DFT results

[GGA-PBEsol] AgAu₅Zn₄ (space group C2/m, No. 12): formation energy = -0.2 eV atom⁻¹